Simulation summary

Q: What does r2SCAN with spin-orbit coupling give for tetragonal Au2 Hg1 S2 (P41212, No. 92)?
A: The αR (CBM, r2SCAN) is 0.26 eV Å, the single-axis share of the spin texture at the conduction band minimum in r²SCAN is 65 %, the overall weight of one spin axis in the CB-edge spin texture with the r2SCAN meta-GGA is 65 % and the valley splitting at the valence band maximum (r2SCAN) is 0.000 meV.